DFT results

According to PBEsol, a Zn substitutional on Cu (Zn_{Cu}) in Cu₃KNa₂P₂ (R3̄m, rhombohedral) (1 in 12) has an energy of substitution of 0.4 eV.
At the LDA level, a Cl substitutional on C (Cl_{C}) in copper(I) tetracyanoborate (CuBC₄N₄) (P4̄3m, cubic) (1 in 16) (remark: doubtful: it includes the strain energy of another functional's geometry) shows an energy of substitution of 1.8 eV.
According to r2SCAN, a Ta substitutional on Zr (Ta_{Zr}) in orthorhombic perovskite SZO (Pnma, orthorhombic) (1 in 8) has an energy of substitution of 2.6 eV.
According to PET-OMAD-S (machine-learned potential), a Bi substitutional on Hf (Bi_{Hf}) in Co₂HfSi₂ (I4/mmm, tetragonal) (1 in 5) has an energy of substitution of 4.2 eV.
According to HSE06, a Cd substitutional on Al (Cd_{Al}) (3-fold site) in AlAsGa₂N₂ (P3m1, trigonal) (1 in 6) has an energy of substitution of 0.7 eV.
According to r²SCAN+D3(BJ)-ATM, vanadium at a substitutional site in indium (In) (I4/mmm, tetragonal) (1 in 32) (remark: doubtful) has an energy of substitution of 0.9 eV.
At the PBEsol level, an Al substitutional on Si (Al_{Si}) (next to 2 Ge and 2 Si) in GeSi₂ (P2/m, monoclinic) (1 in 16) shows an energy of substitution of 0.8 eV.
According to HSE06, a Pb substitutional on Si (Pb_{Si}) in Co₂FeSi (Fm3̄m, cubic) (1 in 8) has an energy of substitution of 3.4 eV.
At the PBEsol level, a Cd substitutional on Ga (Cd_{Ga}) in CuGa₂Zr₆ (P31m, trigonal) (1 in 12) shows an energy of substitution of 1.4 eV.
According to r²SCAN+rVV10, a Bi substitutional on Si (Bi_{Si}) in monoclinic Pt₃Si (1 in 8) has an energy of substitution of 3.1 eV.
According to HSE06, a Zr substitutional on Mo (Zr_{Mo}) in gamma-molybdenum monocarbide (1 in 18) has an energy of substitution of 1.1 eV.
At the HSE06 level, Be substituting for Al (next to 1 As and 3 P) in In2Al3P2As3 (Cm) (1 in 15) (remark: doubtful: it includes the strain energy of another functional's geometry) shows an energy of substitution of 1.8 eV.
According to r²SCAN+D4, a Sb substitutional on Si (Sb_{Si}) in monoclinic Cu₂S₃Si (1 in 6) (remark: doubtful: it includes the strain energy of another functional's geometry) has an energy of substitution of 2.2 eV.
At the PBEsol+D3(BJ) level, a Sb substitutional on P (Sb_{P}) in AlHLiO₅P (P1̄, triclinic) (1 in 4) (remark: doubtful: it includes the strain energy of another functional's geometry) shows an energy of substitution of 5.5 eV.
According to PBEsol, an O substitutional on N (O_{N}) (site 3 of 3) in CHfN₂Ti₂ (P3̄m1, trigonal) (1 in 16) has an energy of substitution of -1.4 eV.
According to r2SCAN, a Si substitutional on C (Si_{C}) in CMgTi₂ (R3̄m, rhombohedral) (1 in 7) has an energy of substitution of 3.0 eV.
At the PBEsol level, a Ta substitutional on Ge (Ta_{Ge}) in thortveitite-type indium germanate (C2/m, monoclinic) (1 in 8) shows an energy of substitution of -3.0 eV.
At the SevenNet-l3i5+D3(BJ) (machine-learned potential) level, Sb substituting for S in IrSF (R3m) (1 in 16) shows an energy of substitution of 0.9 eV.
At the r2SCAN level, an Al substitutional on Cd (Al_{Cd}) (next to 2 S and 2 Se) in Cd₅S₄Se₂Zn (Pmm2, orthorhombic) (1 in 20) shows an energy of substitution of 0.1 eV.
According to r2SCAN, Si substituting for Sb in InSb (P3m1) (1 in 18) (remark: doubtful) has an energy of substitution of 1.2 eV.
According to PET-MAD-S 1.6 (machine-learned potential), Hf substituting for Ca in CaIrB (C2/m) (1 in 12) (remark: doubtful) has an energy of substitution of 0.8 eV.
According to PET-OMat-S (machine-learned potential), Cu substituting for Zn in BaCaZn (P4/nmm) (1 in 8) has an energy of substitution of 0.5 eV.
According to PBEsol, a S substitutional on Sb (S_{Sb}) in ordered Na₂AgP₀.₅Sb₀.₅ (Amm2, orthorhombic) (1 in 4) has an energy of substitution of -0.6 eV.
At the PET-OMat-S (machine-learned potential) level, Ni substituting for Co in L12 TaCo3 (Pm-3m) (1 in 24) shows an energy of substitution of -0.2 eV.
According to r²SCAN+D3(BJ)-ATM, an Ag substitutional on Cd (Ag_{Cd}) in AsCdSbSn (Cc, monoclinic) (1 in 8) has an energy of substitution of 1.0 eV.
According to PBEsol, a Hf substitutional on La (Hf_{La}) (site 1 of 2) in lanthanum aluminum germanide (LaAlGe) (P6₃/mmc, hexagonal) (1 in 12) has an energy of substitution of 2.0 eV.
At the PET-OMat-S (machine-learned potential) level, a Li substitutional on Ga (Li_{Ga}) in Co₅FeGa₂ (I4/mmm, tetragonal) (1 in 8) shows an energy of substitution of 0.4 eV.
According to LDA, a Cu substitutional on In (Cu_{In}) in alpha′-Ag₃In (Pm3̄m, cubic) (1 in 8) (remark: doubtful: it includes the strain energy of another functional's geometry) has an energy of substitution of 0.5 eV.
According to HSE06, Zn substituting for Cd in CdInAsS (R3m) (1 in 7) has an energy of substitution of -0.1 eV.
At the LDA level, a Te substitutional on Se (Te_{Se}) in CuS₂SeY₄ (P2/m, monoclinic) (1 in 4) (remark: doubtful: it includes the strain energy of another functional's geometry) shows an energy of substitution of 1.4 eV.
At the PET-OMat-S (machine-learned potential) level, an I substitutional on Se (I_{Se}) (site 2 of 2) in Ag₂CdSSe₃Sn (Cm, monoclinic) (1 in 12) shows an energy of substitution of 0.3 eV.
At the LDA level, Mn substituting for Sc (site 3 of 5) in Sc12GaAl3 (P4/mmm) (1 in 24) (remark: doubtful: it includes the strain energy of another functional's geometry) shows an energy of substitution of 1.0 eV.